Sc₄Pt₂PdCu (R-3m), Ag-on-Pt substitution, 1 in 8
functional: r2SCAN meta-GGA
cell parameter a: 4.639 Å
c lattice constant: 22.74 Å
mean distance between the dopant and its 8 nearest neighbours: 2.892 Å
per-atom volume change ΔV/V0: 0.760 %

Pd₁₃Cu₃ (Amm2)
functional: r2SCAN meta-GGA
cell parameter a: 7.689 Å
b-axis lattice constant: 7.718 Å
c lattice constant: 7.735 Å